{"compound": "Sc6AuZn3", "space_group": "P21/m, no. 11", "method": "r²SCAN", "total DOS at the Fermi energy calculated with SOC [per eV per atom]": 0.64}
{"compound": "Ca8AgSn2", "space_group": "C2/m", "method": "r²SCAN", "stiffness matrix element C11 [GPa]": 41.5, "stiffness matrix element C12 [GPa]": 22.1, "stiffness matrix element C13 [GPa]": 14.2, "stiffness matrix element C22 [GPa]": 57.6, "stiffness matrix element C23 [GPa]": 22.1, "stiffness matrix element C33 [GPa]": 42.3}
{"compound": "LiCeGe2", "space_group": "Pnma, no. 62", "method": "r²SCAN", "d ln M/d ln V": 0.52, "bulk modulus [GPa]": 54.5}
{"compound": "ScMgPtAg", "space_group": "F-43m, no. 216", "method": "r²SCAN", "nearest-neighbour Mg–Pt distance [angstrom]": 2.84, "nearest-neighbour Sc–Ag distance [angstrom]": 2.84}
{"compound": "grumiplucite (Bi2HgS4)", "method": "r2SCAN+rVV10", "stiffness matrix element C11 [GPa]": 47.8, "stiffness matrix element C12 [GPa]": 26.4, "stiffness matrix element C13 [GPa]": 24.5, "stiffness matrix element C22 [GPa]": 77.4, "stiffness matrix element C23 [GPa]": 15.9, "stiffness matrix element C33 [GPa]": 73.8}
{"compound": "NaPb2BiCl8", "space_group": "P2/m, no. 10", "method": "r2SCAN+rVV10", "average volume per atom [Å³/atom]": 29.9}
{"compound": "BaIrGa3", "space_group": "Imma, no. 74", "method": "r²SCAN", "per-atom electron population of the occupied Ba(5p) states": 5.9, "Ba 5p-band center vs. E_F (occupied states) [eV]": -14.06, "per-atom electron population of the occupied Ir(5d) states": 8.1, "Ir 5d-band center vs. E_F (occupied states) [eV]": -3.27, "per-atom electron population of the occupied Ga(4s) states": 1.2, "Ga 4s-band center vs. E_F (occupied states) [eV]": -6.73}
{"compound": "Sr6ZnTc2O12", "space_group": "C2/m", "method": "r²SCAN", "ΔE to next VB (same spin) [eV]": 0.00}